Calculated properties

TASK gives O-vacancy defect near the interface of an amorphous La<sub>2</sub>O<sub>3</sub> film on amorphous HfO<sub>2</sub> (a-La<sub>2</sub>O<sub>3</sub> side, 4.5 Å from interface 2, site with 4 La nearest neighbors) (remark: one site in one model; shallow levels aren't counted; a lower structure may be missing) a stable charge state at the VBM of amorphous La<sub>2</sub>O<sub>3</sub> of 2 e and a stable charge state at the CBM of amorphous La<sub>2</sub>O<sub>3</sub> of 0.00 e.